DFT results

| crystal | system | theory | remark | result |
|---|---|---|---|---|
| a-InGaZnO<sub>4</sub> obtained at a quenching rate of 3 K ps⁻¹ | O atom (neighbours In at 2.08 Å (which has 5 O), In at 2.10 Å (4 O), In at 2.17 Å (6 O); 2.85 Å from the defect) at an O vacancy (charge 0; the missing O was bonded to 1 In, 1 Ga and 2 Zn; nearest metals Ga at 1.7 Å, Zn at 1.7 Å, In at 2.6 Å, Zn at 2.8 Å and Ga at 3.7 Å), 1 eV broadening, energy scale calibrated to ZnO's measured peak | r2SCAN with a full core hole | not checked against measurements; a learned potential made the glass | peak cross-section of the O K-edge absorption (1st of 4 peaks) 1.09 Mb; peak cross-section of the O K-edge absorption (2nd of 4 peaks) 0.71 Mb; peak cross-section of the O K-edge absorption (3rd of 4 peaks) 0.68 Mb; peak cross-section of the O K-edge absorption (4th of 4 peaks) 0.47 Mb |
| amorphous gallium zinc oxide with an atomic Ga:Zn ratio of 1:5 | O atom (neighbours Ga at 1.83 Å (which has 4 O), Zn at 2.00 Å (4 O), Zn at 2.01 Å (4 O), Zn at 2.30 Å (5 O)), defect-free, quenched sample 1, 1 eV broadening, energy scale calibrated to ZnO's measured peak | LAK with a full core hole on r2SCAN geometries | not checked against measurements; a learned potential made the glass | peak cross-section of the O K-edge absorption (1st of 2 peaks) 1.06 Mb; peak cross-section of the O K-edge absorption (2nd of 2 peaks) 0.75 Mb |
| amorphous In-Ga-Zn-O (In:Ga:Zn = 3:1:1) | O atom (neighbours Ga at 1.88 Å (which has 4 O), Zn at 2.14 Å (4 O), In at 2.14 Å (5 O), In at 2.18 Å (6 O); 2.6 Å from the defect) at an O vacancy (charge 0; the missing O was bonded to 2 In and 2 Zn; nearest metals Zn at 1.4 Å, Zn at 1.5 Å, In at 2.4 Å, In at 2.6 Å and Zn at 3.6 Å), 1 eV broadening, energy scale calibrated to ZnO's measured peak | r2SCAN with a full core hole | not checked against measurements; a learned potential made the glass | peak cross-section of the O K-edge absorption (1st of 2 peaks) 1.17 Mb; peak cross-section of the O K-edge absorption (2nd of 2 peaks) 0.84 Mb |
| amorphous In-Ga-Zn-O (In:Ga:Zn = 1:3:6) | O atom (neighbours Ga at 1.86 Å (which has 4 O), Ga at 1.90 Å (4 O), Zn at 2.05 Å (4 O), Zn at 2.10 Å (4 O)), defect-free, quenched sample 8, 1 eV broadening, energy scale calibrated to ZnO's measured peak | r2SCAN with a full core hole | not checked against measurements; a learned potential made the glass | peak cross-section of the O K-edge absorption (1st of 2 peaks) 1.39 Mb; peak cross-section of the O K-edge absorption (2nd of 2 peaks) 1.38 Mb |
| amorphous In-Ga oxide (In:Ga = 1:1) | O atom (neighbours Ga at 1.82 Å (which has 4 O), Ga at 1.86 Å (4 O), In at 2.15 Å (6 O)), defect-free, quenched sample 5, 1 eV broadening, energy scale calibrated to ZnO's measured peak | r2SCAN with half a core hole | not checked against measurements; a learned potential made the glass | peak cross-section of the O K-edge absorption (1st of 2 peaks) 1.09 Mb; peak cross-section of the O K-edge absorption (2nd of 2 peaks) 0.98 Mb |
| amorphous In-Ga-Zn-O (In:Ga:Zn = 1:4:1) | O atom (neighbours Ga at 1.93 Å (which has 5 O), Zn at 1.98 Å (4 O), Ga at 1.98 Å (5 O), Ga at 2.05 Å (5 O)), defect-free, quenched sample 7, 1 eV broadening, energy scale calibrated to ZnO's measured peak | r2SCAN with half a core hole | not checked against measurements; a learned potential made the glass | peak cross-section of the O K-edge absorption (1st of 2 peaks) 1.35 Mb; peak cross-section of the O K-edge absorption (2nd of 2 peaks) 1.09 Mb |
| amorphous indium gallium oxide with an atomic In:Ga ratio of 2:1 | O atom (of a hydroxyl; neighbours In at 2.13 Å (which has 6 O), In at 2.16 Å (6 O); H at 0.985 Å; 0.98 Å from the defect) at interstitial H (charge +1; as a hydroxyl; nearest metals In at 2.5 Å, In at 2.6 Å, In at 2.7 Å, In at 2.7 Å and Ga at 3.2 Å), 1 eV broadening, energy scale calibrated to ZnO's measured peak | r2SCAN with a full core hole | not checked against measurements; a learned potential made the glass | peak cross-section of the O K-edge absorption (the only peak) 1.10 Mb |
| amorphous In-Ga-Zn oxide (In:Ga:Zn = 1:1:4) | O atom (neighbours Ga at 1.87 Å (which has 5 O), Zn at 2.02 Å (4 O), Ga at 2.10 Å (5 O), In at 2.25 Å (5 O)), defect-free, quenched sample 6, 1 eV broadening, energy scale calibrated to ZnO's measured peak | r2SCAN with half a core hole | not checked against measurements; a learned potential made the glass | peak cross-section of the O K-edge absorption (1st of 2 peaks) 0.83 Mb; peak cross-section of the O K-edge absorption (2nd of 2 peaks) 1.13 Mb |
| amorphous Ga-Zn oxide (Ga:Zn = 2:1) | O atom (neighbours Ga at 1.81 Å (which has 4 O), Ga at 1.84 Å (4 O), Zn at 2.04 Å (4 O)), defect-free, quenched sample 1, 1 eV broadening, energy scale calibrated to ZnO's measured peak | LAK with a full core hole on r2SCAN geometries | not checked against measurements; a learned potential made the glass | peak cross-section of the O K-edge absorption (1st of 3 peaks) 1.28 Mb; peak cross-section of the O K-edge absorption (2nd of 3 peaks) 0.57 Mb; peak cross-section of the O K-edge absorption (3rd of 3 peaks) 0.38 Mb |
| amorphous indium gallium oxide with an atomic In:Ga ratio of 1:5 | O atom (neighbours Ga at 1.81 Å (which has 4 O), Ga at 1.84 Å (4 O), Ga at 2.04 Å (3 O); 2.94 Å from the defect) at an O vacancy (charge 0; the missing O was bonded to 4 Ga; nearest metals Ga at 1.5 Å, Ga at 2.0 Å, Ga at 2.3 Å, Ga at 2.4 Å and Ga at 3.3 Å), 1 eV broadening, energy scale calibrated to ZnO's measured peak | LAK with a full core hole on r2SCAN geometries | not checked against measurements; a learned potential made the glass | peak cross-section of the O K-edge absorption (1st of 2 peaks) 1.12 Mb; peak cross-section of the O K-edge absorption (2nd of 2 peaks) 0.42 Mb |
| amorphous In-Ga-Zn-O (In:Ga:Zn = 1:1:2) | O atom (neighbours Zn at 1.89 Å (which has 4 O), Zn at 1.91 Å (4 O), In at 2.03 Å (6 O)), defect-free, quenched sample 5, 1 eV broadening, energy scale calibrated to ZnO's measured peak | r2SCAN with half a core hole | not checked against measurements; a learned potential made the glass | peak cross-section of the O K-edge absorption (1st of 6 peaks) 0.99 Mb; peak cross-section of the O K-edge absorption (2nd of 6 peaks) 0.86 Mb; peak cross-section of the O K-edge absorption (3rd of 6 peaks) 0.80 Mb; peak cross-section of the O K-edge absorption (4th of 6 peaks) 0.71 Mb; peak cross-section of the O K-edge absorption (5th of 6 peaks) 0.56 Mb; peak cross-section of the O K-edge absorption (6th of 6 peaks) 0.53 Mb |
| amorphous indium gallium oxide with an atomic In:Ga ratio of 1:2 | O atom (neighbours Ga at 1.86 Å (which has 5 O), Ga at 1.89 Å (6 O), Ga at 1.94 Å (5 O)), defect-free, quenched sample 2, 1 eV broadening, energy scale calibrated to ZnO's measured peak | r2SCAN with half a core hole | not checked against measurements; a learned potential made the glass | peak cross-section of the O K-edge absorption (1st of 2 peaks) 1.08 Mb; peak cross-section of the O K-edge absorption (2nd of 2 peaks) 1.32 Mb |
| amorphous In-Ga-Zn-O (In:Ga:Zn = 5:1:3) | O atom (neighbours Zn at 2.02 Å (which has 4 O), In at 2.04 Å (4 O), Zn at 2.13 Å (4 O), In at 2.23 Å (6 O); 2.51 Å from the defect) at an O vacancy (charge +2; the missing O was bonded to 2 In and 2 Zn; nearest metals In at 2.1 Å, Zn at 2.2 Å, In at 2.6 Å, Zn at 2.8 Å and In at 3.4 Å), 1 eV broadening, energy scale calibrated to ZnO's measured peak | LAK with a full core hole on r2SCAN geometries | not checked against measurements; a learned potential made the glass | peak cross-section of the O K-edge absorption (1st of 4 peaks) 0.86 Mb; peak cross-section of the O K-edge absorption (2nd of 4 peaks) 0.98 Mb; peak cross-section of the O K-edge absorption (3rd of 4 peaks) 0.60 Mb; peak cross-section of the O K-edge absorption (4th of 4 peaks) 0.52 Mb |
| amorphous indium zinc oxide with an atomic In:Zn ratio of 5:1 | O atom (neighbours In at 2.18 Å (which has 6 O), In at 2.18 Å (6 O), In at 2.39 Å (6 O), In at 2.50 Å (6 O)), defect-free, quenched sample 2, 1 eV broadening, energy scale calibrated to ZnO's measured peak | LAK with a full core hole on r2SCAN geometries | not checked against measurements; a learned potential made the glass | peak cross-section of the O K-edge absorption (1st of 3 peaks) 1.11 Mb; peak cross-section of the O K-edge absorption (2nd of 3 peaks) 0.69 Mb; peak cross-section of the O K-edge absorption (3rd of 3 peaks) 0.70 Mb |
| a-Ga<sub>2</sub>O<sub>3</sub> | O atom (of a hydroxyl; neighbours Ga at 2.05 Å (which has 6 O), Ga at 2.12 Å (5 O), Ga at 2.19 Å (5 O); H at 0.979 Å; 0.98 Å from the defect) at interstitial H (charge +1; as a hydroxyl; nearest metals Ga at 2.5 Å, Ga at 2.5 Å, Ga at 2.6 Å, Ga at 2.8 Å and Ga at 2.8 Å), 1 eV broadening, energy scale calibrated to ZnO's measured peak | r2SCAN with a full core hole | not checked against measurements; a learned potential made the glass | peak cross-section of the O K-edge absorption (the only peak) 1.73 Mb |
| amorphous In-Zn oxide (In:Zn = 2:1) | O atom (neighbours Zn at 1.91 Å (which has 4 O), In at 2.09 Å (6 O), In at 2.18 Å (6 O), In at 2.64 Å (5 O)), defect-free, quenched sample 6, 1 eV broadening, energy scale calibrated to ZnO's measured peak | r2SCAN with half a core hole | not checked against measurements; a learned potential made the glass | peak cross-section of the O K-edge absorption (1st of 2 peaks) 1.08 Mb; peak cross-section of the O K-edge absorption (2nd of 2 peaks) 0.78 Mb |